Calculated properties

clean Cu(100), Cl atom (in Cl4W; bonded to W, and to Cu of the surface; one of 4 alike) of the adsorbed product of the step WCl5 → WCl4* + Cl*, surface coverage 0.99 nm⁻² by r²SCAN ΔSCF on r²SCAN+rVV10 geometries (remark: its lab check passed, but had no case like this; may be in another magnetic state; the product may have lower forms) -> core-level Cl 2p3/2 binding energy (from the Fermi level, calibrated to one measured line) 198.20 eV
short-circuited TaN(111)/Hf0.5Zr0.5O2(001)/TaN(111) capacitor with a polar Pca2_1 film and Ta-terminated electrodes, 8 cation planes thick, ordered alloy, rock-salt TaN strained to fit the film, abrupt single-domain model, polarization counted from cubic fluorite, with 1/2 O added and 1/2 H added for each outermost cation at its top interface, polarized away from the top interface, planes counted from the interface that the polarization points away from by r²SCAN+rVV10 (remark: not checked against measurements; an electrode reconstructed) -> mean cation Bader charge in cation plane 7 2.66 e, mean cation Bader charge in cation plane 8 2.12 e
wurtzite AlN in P63mc, #186, W replacing Al, q = +2, S = 1/2, n_def = 1 × 10²⁰ cm⁻³, T = 300 K, RTA solution, no scattering by free electrons or holes by r²SCAN + T-matrix and Boltzmann transport (remark: this method missed its lab check on dopants that give free carriers; the defect's scattering is probably a little low; leaves out scattering by the defect's spin or reorientation; the force constants are rough) -> phonon frequency (below which 50% of the heat is carried) 6.9 THz, phonon mean free path (below which 50% of the heat is carried) 38 nm
substitutional Mg on Si sites at the (114)[1-10] symmetric tilt grain boundary of C11b-WSi2, segregation site: most open Si, boundary area per solute atom = 0.82 nm² by r²SCAN (remark: not checked against measurements) -> segregation energy from a substitutional site in bulk WSi2 (negative if bound) -0.31 eV
substitutional Ta on Mo sites at the (112)[1-10] symmetric tilt grain boundary of C11b-MoSi2, most compressed Mo substitutional site, solute coverage 1/0.82 nm⁻² by r²SCAN (remark: not checked against measurements) -> segregation energy from a substitutional site in bulk MoSi2 (negative if bound) 0.02 eV
Si2H6 adsorbed on Ru/Si-terminated CsCl-type RuSi(110) precovered with 6.2 CO per nm², surface cell area 0.97 nm² by optB88-vdW//rev-vdW-DF2 (remark: the same calculation in rev-vdW-DF2 missed its lab check on clean surfaces; an adsorbate has partly split; an adsorbed state may be short-lived; it may split as it lands) -> adsorption energy (negative if bound) -0.47 eV, change in adsorption energy from the clean surface (positive if weaker) 2.07 eV
aqueous conversion of [Pt(SO4)(OH)(H2O)2]⁻ (square planar, singlet, ligand bound by 1 sulfuryl O) to [Pt(SO4)(OH)(H2O)]⁻ (square planar, singlet, ligand bound by 2 sulfuryl O), balanced by liquid water; ligand, in any protonation state: sulfate by ωB97M-V/SMD//B3LYP-D4 with no outer waters (remark: not checked against measurements) -> standard Gibbs energy change at 25 °C 9.7 kJ/mol
Al₁ on 1.5% biaxially strained (tensile) graphene by transition-state theory on rev-vdW-DF2 with r²SCAN+rVV10's prefactor (remark: the same calculation in r2SCAN+rVV10 missed its lab check on barriers) -> rate per path of hopping in the easiest direction (25 °C) 5.3e+10 s⁻¹